Compound  Symmetry  Case  Method  Remark  E<sub>strain</sub> [meV/atom]
NaYBi6  P4/mmm  -3% biaxial strain in the (001) plane  revPBE  doubtful  1.939